r²SCAN predicts that Fe interstitial at the perfect 60° dislocation in cubic Si (silicon) in Fd-3m, #227 (Burgers vector 1/2⟨110⟩, line along ⟨110⟩, glide plane (111), core structure: glide set, with a 5/7 ring and its core atoms paired along the line, one defect per 15.4 Å of line) (remark: an electronic state is unsure) has a distance between iron and its closest atom in the bulk, charge +1 of 2.41 angstrom, a Löwdin atomic charge on Fe in the bulk (q = +1) of 0.77 e and a m_Hirshfeld(Fe) in the bulk, q = +1 of 2.46 Bohr magnetons.
r²SCAN gives iron on the aluminum sublattice at a threading screw dislocation with b = [0001] in hexagonal AlN (aluminum nitride) in P6_3mc, #186 ([0001] Burgers vector, [0001] line, energetically preferred core among those found, defect–defect distance along the line 10.0 Å) a distance between iron and its closest atom in the bulk, charge 0 of 1.96 angstrom, a Löwdin atomic charge on Fe in the bulk (q = 0) of 1.58 e, a m_Hirshfeld(Fe) in the bulk, q = 0 of 3.89 Bohr magnetons and a ΔV_rel (bulk, q = 0) of 2.6 Å^3.
r²SCAN predicts that substitutional Fe solute on the Al site at a coherent (111) twin boundary in cubic Al3Sc (scandium trialuminide) in Pm-3m, #221 has a distance between iron and its closest atom, for Fe on the site nearest the fault plane of 2.731 angstrom, a QTAIM charge of Fe at a site remote from the fault of -0.71 e, a distance between Fe and its closest neighboring atom, far from the fault of 2.798 angstrom and a relaxation volume at a bulk-like site far from the fault plane of -2.9 Å^3.